Computed values

According to DFT (r2SCAN), the 40 In atoms in non-crystalline In–Ga–Zn oxide with [In]:[Ga]:[Zn] = 5:1:3 (defect-free quenched configuration #2) (remark: such values missed their lab check, which had only other elements; a learned potential made the glass) has a mean size of the quadrupole coupling C_Q of ¹¹⁵In (over all) of 196 MHz, a mean size of the quadrupole coupling C_Q of ¹¹⁵In (over the 16 bonded to 5 O) of 216 MHz and a mean size of the quadrupole coupling C_Q of ¹¹⁵In (over the 23 bonded to 6 O) of 179 MHz.

According to r2SCAN with semicore states, the 12 In atoms in non-crystalline In–Ga–Zn oxide with [In]:[Ga]:[Zn] = 1:3:2 (defect-free quenched configuration #7) (remark: such values missed their lab check, which had only other elements; a learned potential made the glass) has a mean size of the quadrupole coupling C_Q of ¹¹⁵In (over all) of 236 MHz, a mean size of the quadrupole coupling C_Q of ¹¹⁵In (over the 7 bonded to 5 O) of 243 MHz and a mean size of the quadrupole coupling C_Q of ¹¹⁵In (over the 3 bonded to 6 O) of 261 MHz.

According to HSE06 on r2SCAN geometries, the 48 In atoms in amorphous InZnO_x (In/Zn = 2/1) (defect-free quenched configuration #2) (remark: such values missed their lab check, which had only other elements; a learned potential made the glass) has a mean size of the quadrupole coupling C_Q of ¹¹⁵In (over all) of 199 MHz, a mean size of the quadrupole coupling C_Q of ¹¹⁵In (over the 20 bonded to 5 O) of 196 MHz and a mean size of the quadrupole coupling C_Q of ¹¹⁵In (over the 27 bonded to 6 O) of 201 MHz.

At the HSE06 on r2SCAN geometries level, the 24 In atoms in InGaZnO4 in the amorphous phase (defect-free quenched configuration #3) (remark: such values missed their lab check, which had only other elements; a learned potential made the glass) shows a mean size of the quadrupole coupling C_Q of ¹¹⁵In (over all) of 213 MHz, a mean size of the quadrupole coupling C_Q of ¹¹⁵In (over the 12 bonded to 5 O) of 207 MHz and a mean size of the quadrupole coupling C_Q of ¹¹⁵In (over the 12 bonded to 6 O) of 218 MHz.

According to HSE06 on r2SCAN geometries, the 18 In atoms in non-crystalline In–Ga–Zn oxide with [In]:[Ga]:[Zn] = 1:1:2 (defect-free quenched configuration #2) (remark: such values missed their lab check, which had only other elements; a learned potential made the glass) has a mean size of the quadrupole coupling C_Q of ¹¹⁵In (over all) of 233 MHz, a mean size of the quadrupole coupling C_Q of ¹¹⁵In (over the 11 bonded to 5 O) of 225 MHz and a mean size of the quadrupole coupling C_Q of ¹¹⁵In (over the 7 bonded to 6 O) of 245 MHz.

At the DFT (r2SCAN) level, the 36 In atoms in non-crystalline In–Ga–Zn oxide with [In]:[Ga]:[Zn] = 3:1:2 (defect-free quenched configuration #3) (remark: such values missed their lab check, which had only other elements; a learned potential made the glass) shows a mean size of the quadrupole coupling C_Q of ¹¹⁵In (over all) of 197 MHz, a mean size of the quadrupole coupling C_Q of ¹¹⁵In (over the 17 bonded to 5 O) of 209 MHz and a mean size of the quadrupole coupling C_Q of ¹¹⁵In (over the 18 bonded to 6 O) of 189 MHz.

At the HSE06 on r2SCAN geometries level, the 12 In atoms in amorphous In-Ga-Zn oxide (In:Ga:Zn = 1:1:4) (defect-free, quenched sample 1) (remark: such values missed their lab check, which had only other elements; a learned potential made the glass) shows a mean size of the quadrupole coupling C_Q of ¹¹⁵In (over all) of 206 MHz and a mean size of the quadrupole coupling C_Q of ¹¹⁵In (over the 9 bonded to 5 O) of 214 MHz.

According to LAK on r2SCAN geometries, non-crystalline In–Ga–Zn oxide with [In]:[Ga]:[Zn] = 4:2:3 (defects: none) (remark: such values missed their lab check, which had only other elements; a learned potential made the glass) has a mean size of the quadrupole coupling C_Q of ¹¹⁵In (mean over 6 quenched samples) of 196 MHz, a mean size of the quadrupole coupling C_Q of ¹¹⁵In (lowest of 6 quenched samples) of 180 MHz, a mean size of the quadrupole coupling C_Q of ¹¹⁵In (highest of 6 quenched samples) of 207 MHz and a scatter (1σ) of the mean size of the quadrupole coupling C_Q of ¹¹⁵In (over 6 quenched samples) of 9 MHz.